First-principles data

Q: What does r²SCAN+rVV10 give for an Al atom (bonded to H and 3 Cl) of intact adsorbed AlCl3 on H/Si(100)-(2×1) (1 ML, one H per dimer atom) (θ = 0.85 nm⁻²)?
A: The r(Al-H) is 1.80 angstrom, the smallest bonded Al–Cl distance is 2.08 angstrom, the longest Al–Cl bond is 2.10 angstrom and the height along the surface normal, measured from the adsorbate-free slab's topmost heavy atom is 2.6 angstrom.